Formula & Space group & System & Theory & Remark & Result \\
\hline
Si(111), with one OH on each top Si atom & - & ordered monolayer of the silanetriol C12H28O3Si (O-H* + R-Si(OH)3 → O-Si(OH)2R* + H2O, R = dodecyl), 3.91 molecules per nm², 2 per cell & rev-vdW-DF2 & this kind of calculation missed its lab check; such changes were mostly too negative; the silanes aren't cross-linked & work function shift relative to the uncoated surface, from the vacuum potential step in the absence of band bending 0.62 eV \\
adsorbate-free Ru(0001) & - & band of the antisymmetric C-H stretch of CH3 bonded to three Ru (4 modes per cell) at the reacting site before the step AlMe2* → AlMe* + Me* (earlier: AlMe3 monomer dissociates at its bond to Me), 1.0 nm² surface cell & r2SCAN+rVV10 & such values missed their lab check in r2SCAN+rVV10; one Me had left the Al atom beforehand, which the equation doesn't show; other bonds also changed, which the equation doesn't show & harmonic freq. (intensity-weighted avg.) 2835 cm⁻¹; ν$_{anh}$ (Morse estimate) 2688 cm⁻¹; ω$_{harm}$ (D in place of H) 2092 cm⁻¹ \\
free-standing (101) slab of tetragonal (P42/nmc) ZrO$_{2}$ with 6 cation layers & - & indexed on a 3.6 × 3.6 × 5.2 Å cell, bare, doped with 1 N for O and 1 F for O per 45 Å² cell, dopants in the outermost cation layer & PBEsol on r2SCAN+rVV10 geometries & the same calculation in r2SCAN+rVV10 missed its lab check & energy of segregation from the center of the slab (negative if exothermic) -0.910 eV per N \\
As$_{2}$Se$_{3}$ & C2/m & Bi$_{\mathrm{As}}$ center, 4i Wyckoff site, 3 Se neighbours, mean distance 2.47 Å, chemical potentials set to the elemental phases & r2SCAN+rVV10 with HSE06 band edges & not checked against measurements & formation energy for E$_{F}$ in the middle of the band gap -0.67 eV; energetically most favorable charge state, Fermi level halfway between VBM and CBM 0.00 e \\
NbN & P$\bar{6}$m2 & Sb$_{\mathrm{i}}$ center & RPBE on r2SCAN geometries & not checked against measurements; it pushes an atom of N off its site & dissolution energy of Sb, referenced to bulk Sb 12.69 eV \\
monoclinic Ga$_{2}$O$_{3}$ & - & (Hf$_{\mathrm{Ga}}$ + Ca$_{\mathrm{Ga}}$) complex, charge +1, spin 1/2, on the Ga site with 6 O at a mean 2.00 Å and the Ga site with 6 O at a mean 2.00 Å, about C1 symmetry, nucleus: Ca with 6 O at 2.15 to 2.31 Å, part of the defect, 2.29 Å from the atom with the most spin & r2SCAN on HSE06 geometries & the isotropic part lacks core polarization & ⁴³Ca Fermi contact coupling 2.76 MHz; anisotropic ⁴³Ca hyperfine constant b (A∥ = a + 2b) -0.29 MHz \\
single Zn adatom at a close-packed step of W(110) & - & - & r2SCAN+rVV10 & the slab's magnetism may be an artefact & relative energy of the lower-edge step site (terrace = 0) -0.589 eV \\
a shorted capacitor of polar (Pca21) Hf0.5Zr0.5O2 (001) between RuAl(110) electrodes & - & 8 cation planes thick, ordered alloy, CsCl-type RuAl strained to fit the film, abrupt single-domain model, polarization counted from cubic fluorite, with 1 O removed for each outermost cation at its top interface, polarized toward the top interface & TASK on r2SCAN+rVV10 geometries & the same calculation in HSE06 missed its lab check & electron SBH at the interface on the tail side of the polarization vector 1.72 eV; n-type SBH (polarization into the interface) 0.47 eV; p-type SBH (polarization away from the interface) 3.58 eV; p-type Schottky barrier with polarisation pointing towards the interface 4.83 eV \\
adsorbate-free Cu(111) & - & F atom (bonded to C; one of 6 alike) of intact adsorbed hexafluoroacetylacetone (enol), adsorption density 1.14 nm⁻² & PBEsol ΔSCF on r2SCAN+rVV10 geometries & not checked against measurements & core-level F 1s binding-energy shift (relative to F bonded to C in gaseous Hhfac, a mean over 6 such atoms, after adding the adsorbate-free surface's work function) -2.26 eV \\
Ru(PF$_{3}$)* ⟶ Ru* + PF$_{3}$* dissociation on the mixed Al/Ru-terminated (110) facet of RuAl & - & - & rev-vdW-DF2 & this method puts whole depositions too far uphill & reaction energy for separately adsorbed reactants and products -0.58 eV \\
bulk GaSb (F-43m) in which 1.56% of the gallium sites are occupied by silicon (impurity density 2.7×10²⁰ cm⁻³) & - & periodic dopant array, charge state q = 0, cell fixed to the undoped r2SCAN+rVV10 lattice, no SOC & r2SCAN & the same calculation in HSE06 missed its lab check & calculated dopant-induced band-gap change ΔE$_{g}$ between host-derived band edges -0.065 eV \\
bare 4H polytype SiC(11$\bar{2}$0) & - & etch step CH2F2(g) → CH2 (on 1 Si) + 2 F (each on 1 Si) (CH2F2 breaking its C-F bond), 1.07 nm² supercell & rev-vdW-DF2//r2SCAN+rVV10 & not checked against measurements & E$_{ads}$ of the reactant prior to reaction (more negative = stronger binding) -0.49 eV \\
P-4m2 GaAlAs$_{2}$ doped with 1.4×10²¹ cm⁻³ Se (6.25% of the As sites) & - & ordered alloy, neutral dopants in a periodic supercell, undoped r2SCAN lattice parameters, without SOC & LAK on r2SCAN geometries & not checked against measurements & free electrons per dopant 1 \\
SiO$_{2}$/GaN(1$\bar{1}$00) & - & Si atom (bonded to 3 O at 1.59 to 1.71 Å and 1 N at 1.73 Å; 3.1 Å from the defect's centre; 0.9 Å into the amorphous SiO2 from the interface) at a Ga dangling bond (backed by three N) with added H (charge +2; 0.3 Å into the amorphous SiO2 from the interface) in a stack & PBEsol ΔSCF on HSE06 geometries & atoms' shifts narrowly missed their lab check; one small model of the interface; the passivant doesn't stay bonded at the defect; a bond of the stack has broken; the defect has rebonded away from its first site; the frozen core made Si's shifts 12% too large in test molecules & ΔE$_{B}$(Si 2p) relative to the same atom in the defect-free system 1.88 eV; contribution of initial-state effects to the silicon 2p XPS shift compared with the same atom without the defect 1.90 eV; core-hole screening contribution to the Si 2p shift with respect to the same atom in the absence of the defect -0.02 eV \\
homogeneous gas-phase protolytic reaction between MoH$_{3}$Cl$_{2}$ and H$_{2}$ producing MoH$_{4}$Cl and HCl & - & - & PBE0-D3(BJ)//ωB97X-D3(BJ) & the same calculation in ωB97M-V missed its lab check on transition metals' reaction enthalpies & ΔH$_{rxn}$ at 298 K 141.8 kJ mol⁻¹ \\
reaction Rh(EtCp)(chd)* → Rh(EtCp)* + chd* on Rh(111) precovered with 10.2 H per nm² & - & 1.57 nm² cell, chd: 1,3-cyclohexadiene & rev-vdW-DF2 & DFT didn't follow the whole path & TS Rh···C distance (bond cleavage) 2.73 Å; ν$_{imag}$ of the transition state (magnitude, slab frozen) 59 cm⁻¹; transition-state net Bader charge of the adsorbate -0.15 e; ΔZPE‡ (forward) -0.11 eV \\
the aqueous cleavage of the Si-O bond of Si(CH3)2(OH)-OSiH3 (a cluster model of a low-k organosilicate) by H2F3⁻ & - & 3 further explicit waters, etchant at 1 mol/L, associative path & ωB97M-V/SMD//B3LYP-D4 & this method missed its lab check & overall free-energy barrier ΔG‡ (25 °C, largest climb from the reactants or any earlier minimum) 73.5 kJ mol⁻¹; base-10 logarithm of the per-bond Eyring rate in s⁻¹ at 25 °C and an etchant concentration of 1 mol L⁻¹ -0.1; log10 of the bimolecular Eyring rate constant per bond (L mol⁻¹ s⁻¹, 25 °C, dilute limit) -0.1 \\
NiSi & Pnma & diffusion of interstitial C, C at the maximum of the energy profile for [100] diffusion, with 2 Ni and 4 Si as neighbors & r2SCAN & - & C Bader charge -2.00 e; C Bader volume 11.4 Å^3 \\
HfZrO$_{4}$ & Pc & Cr$_{\mathrm{Hf}}$ center, net spin moment: 2 μB for charge 0, 3 μB for charge -1 & HSE06 & such barriers missed their lab check, and real ones can be far lower & classical barrier to electron trapping by the defect in charge state 0, from configuration-coordinate curves 1.22 eV; activation barrier for capture of an electron at charge 0, Marcus model 1.45 eV \\
Ge & - & Cd$_{\mathrm{Ge}}$ center, at the measured lattice, charge -1, spin 1/2, about Cs symmetry, nucleus: Ge with 4 Ge at 2.43 to 2.46 Å, 6.28 Å from the atom with the most spin & r2SCAN on HSE06 geometries & probably depends on the cell's size; sensitive to the k-mesh & spin-up minus spin-down electron count in the atom's Voronoi cell 0.014 electrons \\
vacant Si site near the interface of an amorphous SiO$_{2}$ overlayer on amorphous InGaZnO$_{4}$ & - & 1.8 angstroms inside the SiO$_{2}$ (amorphous) from interface 1 & HSE06 & one site in one model; a metastable level; the defect moves or rebonds away from this site; includes a wider rearrangement of the stack; an unsure charge correction; this method missed its lab check & (-3/-4) charge transition level above the VBM of amorphous InGaZnO$_{4}$ 1.24 eV \\
β-Si$_{3}$N$_{4}$ & - & C$_{\mathrm{N}}$ center, 2c site of nitrogen (threefold axis), +1 charge state, off-site relaxed C, no scattering by free carriers, 1·10²⁰ defects per cm³, direction average & PBEsol (partly with r2SCAN force constants) + T-matrix and Boltzmann transport & the same calculation in r2SCAN missed its lab check on dopants that give free carriers; the defect's scattering is probably a little low; this method makes the pure crystal's conductivity far too high & κ$_{L}$ (300 K, defect IFC perturbation only) 112 W/mK \\
homogeneous gas-phase protolytic reaction between Hf(OH)Cl$_{3}$ and H$_{2}$O producing Hf(OH)$_{2}$Cl$_{2}$ and HCl & - & - & transition-state theory with Eckart tunneling on ωB97M-V//ωB97X-D3(BJ) & this method missed its lab check on rates & log10(k$_{∞}$/cm³ molecule⁻¹ s⁻¹) at 100 °C -15.5; log10(k$_{∞}$/cm³ molecule⁻¹ s⁻¹) at 200 °C -14.9; log10(k$_{∞}$/cm³ molecule⁻¹ s⁻¹) at 300 °C -14.5; log10(k$_{∞}$/cm³ molecule⁻¹ s⁻¹) at 400 °C -14.2 \\
a Si dangling bond (backed by two Si and one O) near the interface of HfSiO4 on Si(001) & - & 0.7 Å into the Si from interface 1, the upper (001) face of Si against HfSiO4, total charge 0, reaction: Si• + H2O → Si-OH + H & r2SCAN & one path at one site in one model; the released atom ends up bonded, not free; not checked against measurements & E$_{FS}$ − E(DB⁰) − E(H$_{2}$O, gas) -0.81 eV \\
V_O with added N near the a-HfO$_{2}$/a-SiO$_{2}$ interface & - & 1.2 angstroms inside the HfO$_{2}$ (amorphous) from interface 1 & r2SCAN & one site in one model; a metastable level in HSE06; includes a wider rearrangement of the stack; an unsure charge correction; the same calculation in HSE06 missed its lab check & (+3/+2) charge transition level above the VBM of amorphous HfO$_{2}$ 0.55 eV \\
diffusion of the pair of substitutional Ti and a vacancy on Rh sites along the Σ5 (310)[001] symmetric tilt grain boundary in CsCl-type RhAl & - & - & RPBE & not checked against measurements; not relaxed in its magnetic state & defect segregation energy with respect to bulk RhAl (negative = bound) -1.52 eV \\
a-InGaZnO (In:Ga:Zn = 3:1:2) & - & O atom (bonded to 1 In, 1 Ga and 1 Zn; 4.00 Å from the defect) at interstitial H (charge -1; as H on metal; nearest metals In at 1.8 Å, Zn at 2.0 Å, Ga at 2.7 Å, In at 2.8 Å and Zn at 2.9 Å) & HSE06 on r2SCAN geometries & such values missed their lab check; a learned potential made the glass; usually not the lowest form at this charge; includes a lasting rearrangement of the glass & nuclear quadrupole coupling constant C_Q of ¹⁷O 4.28 MHz \\
(CH$_{3}$)$_{3}$CN-precovered Mo(321) (3.0 (CH$_{3}$)$_{3}$CN per nm²) with adsorbed SiH$_{3}$ & - & supercell area of 1.67 nm² & rev-vdW-DF2 & this method missed its lab check on clean surfaces; the layer has a lower arrangement that the search missed; the search may have missed a lower arrangement of the layer; the clean surface's cell may differ in width & ΔE$_{ads}$ relative to the clean surface (positive = weaker adsorption) -0.15 eV \\
SiCH3(a) → CH3(a) + Si(a) on the Pt(111) facet & - & - & harmonic transition-state theory on rev-vdW-DF2 & this method missed its lab check on barriers & log10 k$_{fwd}$ (s⁻¹) at 200 °C -3.8; log10 k$_{fwd}$ (s⁻¹) at 300 °C -1.0; log10 k$_{fwd}$ (s⁻¹) at 400 °C 1.0; lg(k$_{rev}$/s⁻¹) at 300 °C, site-normalised, unit coverages 4.6 \\
N(CH$_{3}$)$_{2}$ elimination from surface-bound Al(N(CH$_{3}$)$_{2}$)3Cl, giving adsorbed Al(N(CH$_{3}$)$_{2}$)2Cl and adsorbed N(CH$_{3}$)$_{2}$, on Al-terminated D023 ZrAl$_{3}$(110) & - & - & harmonic transition-state theory on r2SCAN+rVV10//rev-vdW-DF2 & the same calculation in rev-vdW-DF2 missed its lab check on barriers & log10 k$_{fwd}$ (s⁻¹) at 200 °C 9.0; log10 k$_{fwd}$ (s⁻¹) at 300 °C 9.7; log10 k$_{fwd}$ (s⁻¹) at 400 °C 10.1; lg(k$_{rev}$/s⁻¹) at 300 °C, site-normalised, unit coverages -2.4 \\
amorphous SiO2 with 4.1 OH per nm² & - & band of the symmetric C-H stretch of CH2 bonded to two C (mixed with the symmetric C-H stretch of CH3 bonded to C; one mode per cell) at the reacting site before the step O-H* + O-Si(nPr)Cl2* → (O)2Si(nPr)Cl* + HCl (earlier: Si(nPr)Cl3 binds at O-H and loses Cl as HCl), 1.5 nm² cell & PBEsol & such values missed their lab check in r2SCAN+rVV10; one small patch, and a learned potential made the glass & ν̃_harm 2942 cm⁻¹ \\
monolayer of NbOI$_{2}$-type TaOClBr (Cl and Br on alternate bridges, with the metals paired across Cl) & - & polar input structure, geometry optimized & PBEsol & not checked against measurements; it has no polar well & lattice constant along the metal-oxygen chain axis 3.842 Å; lattice parameter along the halide-bridged direction 6.796 Å; vertical centre-to-centre distance between the highest and lowest atoms 3.89 Å; metal pairing distortion, long minus short metal–metal distance across the halide bridges 0.993 Å \\